Computed values

Calculations on Au (100)/KO (111), fit 3 with r2SCAN+rVV10 yield a shortest distance across of 3.09 Å and an interface dipole of 3.10 eV.
With r2SCAN+rVV10, we obtain for F-43m CdS(110) on Fd-3m Ge(100), fit 2 a shortest distance across of 2.29 Å and an interface dipole of 0.155 eV.
With r2SCAN+rVV10, we obtain for Pm-3m SrTl(110) on Cmcm Al2TiO5(010) a shortest distance across of 2.52 Å and an interface dipole of -1.48 eV.
With r2SCAN+rVV10, we obtain for I4/mmm In(001) on P21/c Ag2SiS3(001) a shortest distance across of 2.82 Å and an interface dipole of -0.683 eV.
Calculations on BaBr2 (101)/Si (111) with r2SCAN+rVV10 yield a shortest distance across of 2.39 Å.
With r2SCAN+rVV10, we obtain for P63/mmc Mg(0001) on R3m BaTiO3(11-20) a shortest distance across of 2.01 Å and an interface dipole of 0.295 eV.
Calculations on Pm-3n V3Ge(110) on P63mc BeO(11-20) with r2SCAN+rVV10 yield a shortest distance across of 1.93 Å and an interface dipole of 0.268 eV.
With r2SCAN+rVV10, we obtain for ErMg (110)/Sr2GeSe4 (100) a shortest distance across of 2.71 Å and an interface dipole of 1.34 eV.
Calculations on ThNi2 (10-10)/RuB2 (110) with r2SCAN+rVV10 yield a shortest distance across of 1.93 Å.
With r2SCAN+rVV10, we obtain for Ag (111)/MgTiO3 (0001) a shortest distance across of 2.75 Å and an interface dipole of 1.08 eV.
Calculations on P63/mmc Ru(10-10) on F-43m GaP(100) with r2SCAN+rVV10 yield a shortest distance across of 2.28 Å and an interface dipole of -0.624 eV.
Calculations on Fe3Al (100)/LiCoO2 (10-14) with r2SCAN+rVV10 yield a shortest distance across of 1.90 Å and an interface dipole of 0.217 eV.
With r2SCAN+rVV10, we obtain for P63/mmc Ti2AlC(0001) on P63mc GaN(10-10) a shortest distance across of 2.02 Å and an interface dipole of 0.684 eV.
With r2SCAN+rVV10, we obtain for NiSi (001)/Na3P (0001) a shortest distance across of 2.30 Å and an interface dipole of 2.84 eV.
With r2SCAN+rVV10, we obtain for Fm-3m Pb(110) on F-43m CuBr(110) a shortest distance across of 2.69 Å and an interface dipole of -1.10 eV.
Calculations on Fm-3m Cu(111) on Pmn21 Ag3PS4(100), fit 2 with r2SCAN+rVV10 yield a shortest distance across of 2.26 Å and an interface dipole of -0.0945 eV.